r²SCAN run on rhombohedral Sc2InSe [No. 166], (11-20) face, 7.3 Å thick finished: E_surf = 1.0 J m⁻²
GGA-PBEsol run on Rb5Cl4I [C2/m], (010) surface, 9.4 Å film finished: E_surf = 0.2 J m⁻²
GGA-PBEsol run on tetragonal Mg5NiZn4 [No. 123], (110) face, 6.7 Å thick (remark: doubtful: the cells may differ in a second way, such as a distortion that only some of them made, so their differences needn't come from the stated change) finished: E_surf = 1.0 J m⁻²
PET-OMat-S (machine-learned potential) run on CoPd3Ni3 [Imm2], (110) surface, 10.6 Å film finished: E_surf = 1.6 J m⁻²